| Formula | Symmetry | System | Theory | Result |
|---|---|---|---|---|
| Ce2Mo3O12 | C2/c | - | the free ion's multiplets | effective paramagnetic moment μ_eff of the isolated f-electron ion at 300 K 2.6 Bohr magnetons |
| KAgF2 | R-3m | - | r2SCAN meta-GGA | formation energy -2.0 eV/atom |
| Cu5MoRe3Te16 | P-42m | - | r2SCAN meta-GGA | average volume per atom 31 Å3/atom |
| monoclinic KAgMgSnO4 | P21/c, no. 14 | - | HSEsol | average volume per atom 13 Å3/atom |
| (0001)-oriented hexagonal TmV17B36 surface | P6/mmm, no. 191 | - | r2SCAN meta-GGA | E_vac − EF 3.3 eV |
| (110)-oriented tetragonal ordered Sn0.25Ge0.5Si0.25 surface | I-42d, no. 122 | - | r2SCAN meta-GGA | surface energy σ 1.1 J/m2 |
| monoclinic Cu2Mg7Ti9N18 | C2/m, no. 12 | - | r2SCAN meta-GGA | ρ_calc 4.65 g/cc; E_hull (compound itself excluded from the hull) 93 meV/atom; cohesive energy 5.46 eV/atom; density of states at the Fermi level 0.09 per eV per atom |
| (010)-oriented orthorhombic Li2MgGeSe4 surface | Pmn21, no. 31 | against: water | HSE06, as a correction to r2SCAN+rVV10 | HSE06 ionization potential 6.25 eV; electron affinity χ calculated with HSE06 3.40 eV |
| monoclinic LiGa5S8 | C2, no. 5 | - | an optimally tuned hybrid (PBE-based) | tuned short-range Fock exchange fraction α 31.7 %; position variance ⟨r²⟩ − ⟨r⟩² of the tuning Wannier function 1.91 Å² |
| Chevrel-phase LaMo6Se8 | - | - | r2SCAN meta-GGA | average volume per atom 21 Å3/atom |
| cubic Mo3Sb | Pm-3n, no. 223 | - | DFT (PBEsol) | ρ_calc 10.50 g/cc; E_hull (compound itself excluded from the hull) 90 meV/atom; density of states at the Fermi level 0.63 per eV per atom |
| monoclinic Na2CdTiSe4 | Pc, no. 7 | - | r2SCAN+rVV10 | net magnetization 0.0 Bohr magnetons per atom |
| rhombohedral ZrCl | R-3m, no. 166 | - | r2SCAN+rVV10 | elastic shear modulus 17.7 GPa; E 46.8 GPa |
| CsLa3Te4 | R-3m | (01-18) surface | r2SCAN+rVV10 | surface energy σ 0.5 J/m2 |
| triclinic Cd3Zn7Al4Se15 | P1, no. 1 | neutral missing Cd atom (v(Cd)), Cd-rich growth conditions | r2SCAN meta-GGA | formation enthalpy 0.2 eV |
| Rh2GeSb | Pmc21 | - | r2SCAN meta-GGA | formation energy -0.6 eV/atom |
| (01-11)-oriented trigonal Ni2GaAlSi surface | P3m1, no. 156 | - | r2SCAN meta-GGA | H2 adsorption energy ΔE_ads in the molecular state from r2SCAN -0.13 eV |
| Sc4Si3 | I-43d | interstitial He | r2SCAN meta-GGA | binding energy of a single interstitial He atom -2.06 eV; volume change on inserting one He atom 6.1 Å3; change in total magnetic moment of the cell on adding one He atom 0.00 Bohr magnetons |
| triclinic La3CmW6O24 | P1, no. 1 | - | HSE06 hybrid DFT | theoretical direct gap Eg^dir 5.24 eV |
| monoclinic Na5La5V6O26 | Pm, no. 6 | - | r2SCAN+U | net magnetization 0.0 Bohr magnetons per atom |
| (001)-oriented tetragonal CaYNiGa3 surface | P-4m2, no. 115 | non-spin-polarized | DFT (PBEsol) | surface energy σ 0.5 J/m2 |
| orthorhombic Pb2ZnSi2O7 | Fddd, no. 70 | - | r2SCAN meta-GGA | incompressibility 66 GPa |
| ZrSnO3 | R-3 | - | G0W0 with spin-orbit coupling | theoretical energy gap 3.9 eV |
| orthorhombic Th10Pt8Sn5 | Fmm2, no. 42 | - | r2SCAN meta-GGA | theoretical energy gap 0.0 eV |